First-principles data

Ca3Cd2Cu2As4 (space group No. 164)
functional: PET-OMAD-S (machine-learned potential)
remark: without LO-TO splitting
highest zone-center phonon frequency: 233 cm-1

Ag2ZnSiSSe3 (space group No. 8), ε_biax = -2.4% in the (100) plane
functional: DFT-HSE06
lowest optical phonon at the zone centre (negative if imaginary): 42.43 cm⁻¹

Ga2SnI6 (space group No. 146)
functional: r2SCAN+D3(BJ)
hole mass (harmonic mean over directions): 1.200 m_e

Mg3Pt2Au (space group P4/mmm), +0.75% biaxial strain in the (110) plane
functional: DFT-PBEsol
lowest optical phonon at the zone centre (negative if imaginary): 58.65 cm⁻¹